PET-OMAD-S (machine-learned potential) predicts that ordered InP0.6Sb0.4 (space group No. 5) has a θD from the mean sound velocity of 235.0 K.
DFT (PBEsol) predicts that La2PTe (space group No. 160) has a θD from the mean sound velocity of 256.5 K.
MACE-MPA-0 (machine-learned potential) gives MnRuBi4 (space group No. 10) a θD from the mean sound velocity of 175.9 K.
DFT (PBEsol) predicts that Ba2SrS3 (space group No. 164) has a θD from the mean sound velocity of 274.3 K.
DFT (PBEsol) gives Cu2GeSSe2 (space group No. 44) a θD from the mean sound velocity of 284.5 K.
DFT (PBEsol) predicts that Zr6C5 (space group No. 12) has a θD from the mean sound velocity of 648.6 K.
DFT (PBEsol) gives Y2SnC (space group No. 166) a θD from the mean sound velocity of 348.4 K.
DFT (PBEsol) predicts that BaRu2O6 (space group Pbam) has a θD from the mean sound velocity of 469.1 K.
hybrid DFT (HSE06) predicts that BaRa3F8 (space group No. 221) has a θD from the mean sound velocity of 231.3 K.
DFT (PBEsol) gives ZrTi2WC4 (space group No. 12) a θD from the mean sound velocity of 746.6 K.
DFT (r2SCAN) predicts that Sr2SO5 (space group No. 5) has a θD from the mean sound velocity of 272.9 K.
SevenNet-0 (machine-learned potential) gives Cd4MgS3Se2 (space group Cm) a θD from the mean sound velocity of 190.8 K.
SevenNet-l3i5 (machine-learned potential) predicts that K2HfH2F4 (space group No. 38) has a θD from the mean sound velocity of 301.8 K.
DFT (PBEsol) gives RuNiSi (space group No. 62) a θD from the mean sound velocity of 496.1 K.
DFT (PBEsol) gives Cs4ZnAs2 (space group No. 166) a θD from the mean sound velocity of 115.3 K.
DFT (r2SCAN) gives HfZr2N3 (space group No. 11) a θD from the mean sound velocity of 592.8 K.
DFT (PBEsol) predicts that ScHfCu (space group No. 107) has a θD from the mean sound velocity of 279.7 K.
MACE-MPA-0 (machine-learned potential) gives Zn2TaNb3N8 (space group R-3m) a θD from the mean sound velocity of 508.3 K.
SevenNet-l3i5 (machine-learned potential) predicts that AcLaTl2Te4 (space group No. 10) has a θD from the mean sound velocity of 120.1 K.
DFT (r2SCAN) predicts that Pt6NiZn2 (space group No. 69) has a θD from the mean sound velocity of 288.5 K.
MACE-MPA-0 (machine-learned potential) gives TiTaCo2Al2Ni2 (space group No. 8) a θD from the mean sound velocity of 360.2 K.
SevenNet-0 (machine-learned potential) predicts that Pt2Fe3Si2 (space group No. 12) has a θD from the mean sound velocity of 273.0 K.
DFT (PBEsol) gives Li2HCl (space group No. 166) a θD from the mean sound velocity of 520.1 K.
rigid-ion Morse (force field) predicts that MgZnGeO4 (space group No. 8) has a θD from the mean sound velocity of 355.9 K.
DFT (PBEsol) gives ordered Cd0.8Zn0.2Te (space group No. 82) a θD from the mean sound velocity of 171.3 K.
PET-OMAD-S (machine-learned potential) predicts that BeCdSn4Zn2Te8 (space group No. 2) has a θD from the mean sound velocity of 188.8 K.
DFT (r2SCAN) gives ordered NaCdAs0.5P0.5 (space group No. 115) a θD from the mean sound velocity of 289.7 K.
DFT (PBEsol) gives Sr2IrAuIn4 (space group No. 38) a θD from the mean sound velocity of 206.2 K.
DFT (PBEsol) gives Zr6C2O (space group No. 58) a θD from the mean sound velocity of 417.2 K.
HSE12s predicts that TaNiPdAu (space group No. 22) has a θD from the mean sound velocity of 266.1 K.
SevenNet-l3i5 (machine-learned potential) predicts that Ge2Si2C (space group No. 44) (remark: doubtful: it relaxed to a cell whose proportions differ from the given one's by over 8%) has a θD from the mean sound velocity of 394.5 K.
DFT (PBEsol) predicts that Zr2AgIn (space group No. 123) has a θD from the mean sound velocity of 287.6 K.